| Formula | Method | Interface dipole (ID) [eV] |
|---|---|---|
| 1L-PtSeS/1L-PbI2 | r²SCAN+rVV10 | 0.137 |